Computed values

Crystal, Space group, System, Method, Remark, Result, observed
triclinic ordered AgZnAl0.5Ga0.5Te3, P1, -, r2SCAN, -, bulk elastic modulus 47 GPa, -
orthorhombic CsLiFeS2, Cmme, spins up-up-down, r2SCAN, -, net spin moment 0.27 μB per atom, -
Mn2N, Pnnm, +2% biaxial strain in the (001) plane, HSE06, -, maximum local spin moment 3.413 Bohr magnetons, "unstrained Mn2N (ξ-Fe2N type, Pbcn): ordered moment 1.4 μB (for Mn, 230 K, neutron diffraction)"
Ba3SnO4, Pmm2, -, revM06, -, theoretical min. direct gap 3.338 eV, -
monoclinic GaAlBP3, Cm, -, PBEsol, -, longitudinal acoustic velocity (polycrystalline average) 7.682 km/s; transverse wave speed cT in a polycrystalline solid 4.509 km/s; Debye temperature from elastic wave velocities 578.4 K, -
monoclinic PbSr4O5, C2/m, on the lattice of BaSr4O5, HSE06, -, theoretical bandgap 3.91 eV, -
tetragonal ordered TiFeRhGa0.5Al0.5, P-4m2, -, RPA@r2SCAN, doubtful: it includes the strain energy of another functional's geometry, formation energy per atom -0.71 eV atom⁻¹, -
ZrTa3Pt2Ge4, Cm, +0.5% uniaxial strain along [001], r2SCAN, -, longest Ge–X distance (X = first-shell neighbor) 2.955 Å; average strain perpendicular to the loading direction -0.178 %, -